First-principles data

Crystal	System	Functional	Remark	Result
the gas-phase oxidative addition Ru(dmbd)(CO)2 + H2 → RuH2(dmbd)(CO)2	dmbd: 2,3-dimethylbutadiene	ωB97M-V//ωB97X-D3(BJ)	this method missed its lab check on activation energies; a lower saddle may exist	transition-state enthalpy at 298 K (relative to the separated reactants, singlet path, step 2 of 2) -54.1 kJ/mol
ligand redistribution RhCl(CO)₂(g) + SiH(CH₃)₃(g) → RhH(CO)₂(g) + SiCl(CH₃)₃(g)	-	r2SCAN-D4//ωB97X-D3(BJ)	not checked against measurements	transition-state enthalpy at 298 K (relative to the separated reactants, singlet path, step 1 of 2) -98.9 kJ/mol
homogeneous gas reaction in which Pt(CH₃)₂ oxidatively adds N₂H₄ to afford Pt(CH₃)₂(NH₂)₂	-	PW6B95-D3(BJ)//ωB97X-D3(BJ)	the same calculation in ωB97M-V missed its lab check on activation energies; spin-contaminated	transition-state enthalpy at 298 K (relative to the separated reactants, singlet path, step 2 of 2) 56.3 kJ/mol
the gas-phase ligand exchange HfF4 + SiH2Cl2 → HfHF3 + SiHCl2F	-	ωB97M-V//ωB97X-D3(BJ)	not checked against measurements	transition-state enthalpy at 298 K (relative to the separated reactants, singlet path, step 2 of 2) 55.9 kJ/mol
gas-phase silylation Rh(EtCp)(chd) + SiH4 → Rh(SiH3)(chd) + EtCpH	EtCpH: 1-ethylcyclopentadiene, chd: 1,3-cyclohexadiene	ωB97M-V//ωB97X-D3(BJ)	not checked against measurements; part of the path wasn't followed, so the barrier may be higher	transition-state enthalpy at 298 K (relative to the separated reactants, singlet path, step 1 of 2) 130.2 kJ/mol
gas-phase reaction HfCp2Cl2 + HOSiH2OSiH2OH → Hf(OSiH2OSiH2OH)CpCl2 + CpH	path: direct proton transfer from the second OH; second reactant: a molecular model of a pair of neighbouring silanols; surface modeled: silica	r2SCAN-D4//ωB97X-D3(BJ)	not checked against measurements; part of the path wasn't followed, so the barrier may be higher; a far lower saddle may exist	transition-state enthalpy at 298 K (relative to the separated reactants, singlet path, step 2 of 2) 8.6 kJ/mol
gas-phase reaction Ru(C2H5)Cp(CO)2 + B(OH)(OSiH3)2 → Ru(OB(OSiH3)2)Cp(CO)2 + C2H6	second reactant: a molecular model of boron's hydroxyl; surface modeled: silica	r2SCAN-D4//ωB97X-D3(BJ)	not checked against measurements	transition-state enthalpy at 298 K (relative to the separated reactants, singlet path, step 1 of 2) 138.0 kJ/mol
ligand redistribution WOCl₄(g) + Al(CH₃)₃(g) → WO(CH₃)Cl₃(g) + Al(CH₃)₂Cl(g)	-	ωB97M-V//ωB97X-D3(BJ)	not checked against measurements	transition-state enthalpy at 298 K (relative to the separated reactants, singlet path, step 1 of 2) -44.4 kJ/mol
gas-phase oxidative addition NbCp(CO)3 + H2 → NbH2Cp(CO)3	-	ωB97M-V//ωB97X-D3(BJ)	this method missed its lab check on activation energies	transition-state enthalpy at 298 K (relative to the separated reactants, singlet path, step 2 of 2) -64.0 kJ/mol
gas-phase reaction Ru(cyclo[CHCHCHCHN])(EtCp) + Si(NH2)4 → Ru(EtCp)(NH2) + Si(NH2)3(cyclo[NCHCHCHCH])	second reactant: a molecular model of an amino group; surface modeled: silicon nitride	PBE0-D3(BJ)//ωB97X-D3(BJ)	not checked against measurements	transition-state enthalpy at 298 K (relative to the separated reactants, singlet path, step 1 of 2) 82.2 kJ/mol
ligand redistribution IrF₆(g) + BH₃(g) → IrHF₅(g) + BH₂F(g)	-	PW6B95-D3(BJ)//ωB97X-D3(BJ)	not checked against measurements; DFT didn't confirm the whole path; strong spin-orbit coupling is left out	transition-state enthalpy at 298 K (relative to the separated reactants, quartet path, step 2 of 2) -44.2 kJ/mol
ligand redistribution TiF₄(g) + Al(CH₃)₃(g) → Ti(CH₃)F₃(g) + Al(CH₃)₂F(g)	-	ωB97M-V//ωB97X-D3(BJ)	not checked against measurements	transition-state enthalpy at 298 K (relative to the separated reactants, singlet path, step 2 of 2) -48.7 kJ/mol
homogeneous gas reaction in which CoCl₂ oxidatively adds SiH₄ to afford CoH(SiH₃)Cl₂	-	PBE0-D3(BJ)//ωB97X-D3(BJ)	the same calculation in ωB97M-V missed its lab check on activation energies; a lower saddle may exist; part of the path wasn't followed, so the barrier may be higher	transition-state enthalpy at 298 K (relative to the separated reactants, sextet path) 358.9 kJ/mol
ligand redistribution RhCl₃(g) + BH₃(g) → RhHCl₂(g) + BH₂Cl(g)	-	ωB97M-V//ωB97X-D3(BJ)	not checked against measurements; a ground state's spin is unsure; part of the path wasn't followed, so the barrier may be higher	transition-state enthalpy at 298 K (relative to the separated reactants, triplet path) -62.8 kJ/mol
ligand redistribution Ti(CH₃)Cl₃(g) + AlH₃(g) → TiHCl₃(g) + AlH₂(CH₃)(g)	-	r2SCAN-D4//ωB97X-D3(BJ)	not checked against measurements; a lower saddle may exist	transition-state enthalpy at 298 K (relative to the separated reactants, singlet path, step 2 of 2) -57.8 kJ/mol
oxidative insertion of Ru(dmbd)(CO)₂ into CH₄ affording RuH(dmbd)(CH₃)(CO)₂ in the gas phase	dmbd: 2,3-dimethylbutadiene	PW6B95-D3(BJ)//ωB97X-D3(BJ)	the same calculation in ωB97M-V missed its lab check on activation energies	transition-state enthalpy at 298 K (relative to the separated reactants, singlet path, step 1 of 2) 33.6 kJ/mol
homogeneous gas reaction in which PtCl₂(CO) oxidatively adds SiH₄ to afford PtH(SiH₃)Cl₂(CO)	-	CCSD(T)//ωB97X-D3(BJ)	the same calculation in ωB97M-V missed its lab check on activation energies; part of the path wasn't followed, so the barrier may be higher; its basis overbinds saddles with such heavy atoms, so the barrier is probably too low	transition-state enthalpy at 298 K (relative to the separated reactants, singlet path, step 2 of 2) -100.8 kJ/mol
ligand redistribution WF₆(g) + BH₃(g) → WHF₅(g) + BH₂F(g)	-	PW6B95-D3(BJ)//ωB97X-D3(BJ)	not checked against measurements	transition-state enthalpy at 298 K (relative to the separated reactants, singlet path, step 1 of 2) 26.0 kJ/mol
gas-phase reaction Hf(CH3O)(MeCp)2(CH3) + cyclo[OSiH2OSiH2] → Hf(OSiH2OSiH2OCH3)(MeCp)2(CH3)	second reactant: a molecular model of a siloxane ring of two Si; surface modeled: silica	PBE0-D3(BJ)//ωB97X-D3(BJ)	not checked against measurements	transition-state enthalpy at 298 K (relative to the separated reactants, singlet path, step 2 of 2) -93.4 kJ/mol
gas-phase oxygen transfer CoCp(CO) + N2O → CoOCp(CO) + N2	-	r2SCAN-D4//ωB97X-D3(BJ)	the same calculation in ωB97M-V missed its lab check on activation energies; part of the path wasn't followed, so the barrier may be higher	transition-state enthalpy at 298 K (relative to the separated reactants, triplet path, step 2 of 2) 12.9 kJ/mol
ligand redistribution SiCl₄(g) + AlH₃(g) → SiHCl₃(g) + AlH₂Cl(g)	-	PW6B95-D3(BJ)//ωB97X-D3(BJ)	not checked against measurements	transition-state enthalpy at 298 K (relative to the separated reactants, singlet path, step 1 of 2) -3.5 kJ/mol
ligand redistribution IrF₆(g) + SiCl₄(g) → IrClF₅(g) + SiCl₃F(g)	-	PW6B95-D3(BJ)//ωB97X-D3(BJ)	not checked against measurements; strong spin-orbit coupling is left out	transition-state enthalpy at 298 K (relative to the separated reactants, quartet path, step 2 of 2) 80.2 kJ/mol
gas-phase ligand substitution of the iridium acetylacetonate complex Ir(acac)(CO)₂ with BH₃ yielding IrH(CO)₂ and BH₂OC(CH₃)(CHC(CH₃)(O))	acac: acetylacetonate	ωB97M-V//ωB97X-D3(BJ)	not checked against measurements	transition-state enthalpy at 298 K (relative to the separated reactants, singlet path, step 2 of 2) -39.3 kJ/mol
the gas-phase ligand exchange Rh(CH2CHCH2)(CO)2 + BH3 → RhH(CO)2 + BH2CH2CHCH2	-	ωB97M-V//ωB97X-D3(BJ)	not checked against measurements	transition-state enthalpy at 298 K (relative to the separated reactants, singlet path, step 2 of 2) -26.2 kJ/mol
the gas-phase protolysis PtCl2(CO)2 + CH3CH(CH3)OH → Pt(CH3CH(CH3)O)Cl(CO)2 + HCl	-	r2SCAN-D4//ωB97X-D3(BJ)	the same calculation in ωB97M-V missed its lab check on activation energies	transition-state enthalpy at 298 K (relative to the separated reactants, singlet path, step 2 of 2) 73.9 kJ/mol
homogeneous gas reaction in which Rh(CH₂CHCH₂)(CO)₂ oxidatively adds H₂ to afford RhH₂(CH₂CHCH₂)(CO)₂	-	ωB97M-V//ωB97X-D3(BJ)	this method missed its lab check on activation energies	transition-state enthalpy at 298 K (relative to the separated reactants, singlet path, step 1 of 2) 35.0 kJ/mol
gas-phase reaction Hf(CH3O)3Cp + cyclo[OSiH2OSiH2] → Hf(OSiH2OSiH2OCH3)(CH3O)2Cp	second reactant: a molecular model of a siloxane ring of two Si; surface modeled: silica	ωB97M-V//ωB97X-D3(BJ)	not checked against measurements	transition-state enthalpy at 298 K (relative to the separated reactants, singlet path, step 2 of 2) -112.6 kJ/mol
gas-phase ligand exchange Ru(dmpd)2 + Al(CH3)3 → Ru(dmpd)(CH3) + Al(dmpd)(CH3)2	dmpd: 2,4-dimethylpentadienyl	PBE0-D3(BJ)//ωB97X-D3(BJ)	not checked against measurements	transition-state enthalpy at 298 K (relative to the separated reactants, singlet path, step 1 of 2) 55.8 kJ/mol
the gas-phase silylation IrCl3 + SiH4 → Ir(SiH3)Cl2 + HCl	-	PBE0-D3(BJ)//ωB97X-D3(BJ)	not checked against measurements; strong spin-orbit coupling is left out	transition-state enthalpy at 298 K (relative to the separated reactants, triplet path, step 1 of 2) -101.6 kJ/mol
gas-phase ligand-transfer reaction leading from MoF₆ + Al(N(CH₃)₂)3 to Mo(N(CH₃)₂)F₅ + Al(N(CH₃)₂)2F	-	PW6B95-D3(BJ)//ωB97X-D3(BJ)	not checked against measurements	transition-state enthalpy at 298 K (relative to the separated reactants, singlet path, step 1 of 2) -32.6 kJ/mol
ligand redistribution SiBr₄(g) + AlH₃(g) → SiHBr₃(g) + AlH₂Br(g)	-	ωB97M-V//ωB97X-D3(BJ)	not checked against measurements	transition-state enthalpy at 298 K (relative to the separated reactants, singlet path, step 2 of 2) 5.3 kJ/mol
addition channel of the gas-phase MoO₂F₂ + HCHO reaction leading to Mo(HCOO)(OH)F₂	-	ωB97M-V//ωB97X-D3(BJ)	not checked against measurements	transition-state enthalpy at 298 K (relative to the separated reactants, triplet path, step 2 of 2) 253.0 kJ/mol